Calculations on the (010) surface of Ti5In (space group Amm2) (7.3 Å film) with DFT (PBEsol) yield a calculated VBM–CBM gap of 0.00 eV.
With HISS, we obtain for Ca3 Cu4 Sr1 (space group No. 156) a calculated VBM–CBM gap of 0.00 eV.
Calculations on Zr4In2N (space group I41/amd) with DFT (PBEsol) yield a calculated VBM–CBM gap of 0.00 eV.
Calculations on Rb1 Se2 Sm1 (space group No. 166) with HSE12 yield a calculated VBM–CBM gap of 0.00 eV.
Calculations on the (110) facet of Al2 Cu4 Sc1 Ti1 (space group No. 141) (slab thickness = 10.7 Å) with HSE06 hybrid DFT yield a calculated VBM–CBM gap of 0.00 eV.
Calculations on the (010) facet of Cs2 I5 Li3 (space group No. 12) (slab thickness = 9.3 Å) with HSE03+SOC yield a calculated VBM–CBM gap of 4.32 eV.
With optPBE-vdW, we obtain for Ag1 Al3 Cu1 (space group No. 164) a calculated VBM–CBM gap of 0.00 eV.
With HSEsol, we obtain for C1 Sn1 Ti3 (space group No. 221) a calculated VBM–CBM gap of 0.00 eV.
Calculations on Au1 C2 Nb4 Sn1 (space group No. 12) with HSE06 hybrid DFT yield a calculated VBM–CBM gap of 0.00 eV.
With rev-vdW-DF2, we obtain for Ba1 Ge1 Pd1 (space group No. 198) a calculated VBM–CBM gap of 0.00 eV.
With r2SCAN+SOC, we obtain for the (010) surface of WRu6Al5 (space group Cmmm) (12.7 Å film) a calculated VBM–CBM gap of 0.00 eV.
With HISS, we obtain for C2 Ti1 W1 (space group No. 157) a calculated VBM–CBM gap of 0.00 eV.
With r2SCAN meta-GGA, we obtain for Ag4 Au1 (space group No. 139) a calculated VBM–CBM gap of 0.00 eV.
Calculations on Ti2TaNb3 (space group P-1) with r2SCAN+D3(BJ)-ATM yield a calculated VBM–CBM gap of 0.00 eV.
Calculations on Pd1 Si3 Sr1 (space group No. 42) with HSE06 hybrid DFT yield a calculated VBM–CBM gap of 0.00 eV.
Calculations on a (010) film of Ni2SnSb (about 10 Å thick (on the ordered crystal's own axes), with Au for the outermost Sn) with HSE06 hybrid DFT yield a calculated VBM–CBM gap of 0.00 eV.
Calculations on the (100) facet of Ag1 F1 Sr1 Te1 (space group No. 129) (slab thickness = 8.6 Å) with HSE06 hybrid DFT yield a calculated VBM–CBM gap of 1.50 eV.
With HSE06 hybrid DFT, we obtain for Mn1 Ru3 V2 (space group No. 123) (remark: not the ground state) a calculated VBM–CBM gap of 0.00 eV.
With r2SCAN meta-GGA, we obtain for B2 GdAl a calculated VBM–CBM gap of 0.00 eV.
With r2SCAN meta-GGA, we obtain for the (100) surface of PdAuAgIn (space group I-4m2) (4.2 Å film) a calculated VBM–CBM gap of 0.00 eV.
Calculations on the (010) facet of Ca2 Mg1 O6 W1 (space group No. 14) (slab thickness = 5.6 Å) with HISS+SOC yield a calculated VBM–CBM gap of 5.03 eV.
Calculations on Al1 Lu1 O3 (space group No. 62) with HSEsol yield a calculated VBM–CBM gap of 7.61 eV.
Calculations on the (110) facet of Fe1 Ni5 (space group No. 123) (slab thickness = 10.4 Å) with DFT (PBEsol) yield a calculated VBM–CBM gap of 0.00 eV.
Calculations on Cu3 Ni1 Se2 Te2 (space group No. 35) with r2SCAN meta-GGA yield a calculated VBM–CBM gap of 0.00 eV.
Calculations on the (100) surface of Ca2HfO4 (space group Pbam) (5.7 Å film) with HSE06 hybrid DFT yield a calculated VBM–CBM gap of 3.00 eV.
Calculations on Hf2SeSTe2 (space group C2/m) with MS1 yield a calculated VBM–CBM gap of 0.00 eV.
With DFT (PBEsol), we obtain for a film, in (10-10) orientation, of Al1 In1 Pt4 Y2 (thickness ≈ 8 Å, Co substituted for the outermost Pt) a calculated VBM–CBM gap of 0.00 eV.
Calculations on the (100) surface of LaIr2B2C (space group I4/mmm) (3.8 Å film) with HSE06 hybrid DFT yield a calculated VBM–CBM gap of 0.00 eV.
With HISS, we obtain for Ag3 Pd1 Sn2 Zr2 (space group No. 224) a calculated VBM–CBM gap of 0.00 eV.
As measured, ZnS0.5Te0.5 (alloy) has a band gap of 2.36 eV. With SG4, we obtain for S1 Te1 Zn2 (space group No. 122) a calculated VBM–CBM gap of 1.49 eV.
With PBEsol+SOC, we obtain for Fe1 Pd1 Rh1 Zn1 (space group No. 216) a calculated VBM–CBM gap of 0.00 eV.
With r2SCAN+SOC, we obtain for the (10-10) facet of Ag2 In4 La1 Pd1 (space group No. 166) (slab thickness = 5.4 Å) a calculated VBM–CBM gap of 0.00 eV.